First-principles data

Al$_5$MoRh$_4$ (#123) by SCAN (remark: doubtful: it includes the strain energy of another functional's geometry) → formation energy from the elements -1.06 eV atom⁻¹